Task: estimate the PBEsol on HSE06 geometries result for La on Al's site next to Y on Al's site in alpha-Al2O3 (R-3c) (charge -1, spin 1/2, about C1 symmetry, nucleus: La with 9 O at 2.18 to 3.06 Å, part of the defect, 3.37 Å from the atom with the most spin).
Answer: net spin on the atom (in its Voronoi cell) 0.206 electrons